- reaction PHCl(g) + e⁻ → PCl(g) + H⁻(g): PBE0-D3(BJ)//ωB97X-D3(BJ) (remark: not checked against measurements) thermochemical reaction threshold ΔE(0 K) 2.38 eV
- amorphous HfO2 surface with an OH density of 6.7 nm⁻², reaction HfCl4 → HfCl3* + Cl* at a full inhibitor layer of hexanethiol (bound by HexSH + OH* → C6H13S* + H2O; 4.2 per nm²), less one molecule per cell,, simulation cell cross-section 1.19 nm²: r2SCAN+rVV10 (remark: an unconfirmed saddle; one patch of a glass that a learned potential made) Bader charge on the reacting O atom in the transition state -1.40 e, Bader charge on the reacting Cl atom in the transition state -0.73 e
- OH-terminated SiO2(101) (α-cristobalite, single silanols, 4.9 OH nm⁻²), etch step (*O)TiF3 + HF(g) + H2O(g) → *OH + H2O(g) + TiF4(g) (HF breaking the last Ti-O back bond, with H2O as the proton's relay; once the site has reacted with 2 HF; Ti in place of the reacting Si atom; the site also has a dative bond to *OH), supercell cross-section 1.63 nm²: RPBE//r2SCAN+rVV10 (remark: not checked against measurements) coadsorption energy E_coads of both reactant molecules (negative = bound) -0.65 eV, reaction energy from separated reactants to separated products -0.54 eV, overall reaction energy at the best site identified (reactants and products both separated) -0.59 eV, reaction energy from separated reactants to adsorbed products -1.21 eV, total desorption energy of the two gaseous products 0.67 eV
- Ti_Ni at the (011) twin boundary of MnP-type NiSi, X_Ni substitutional at the GB, distance to GB plane 3.1 Å, one X atom per 0.66 nm²: DFT-r2SCAN (remark: not checked against measurements) solute segregation energy, referenced to a substitutional site in bulk NiSi (negative values favour segregation) 0.09 eV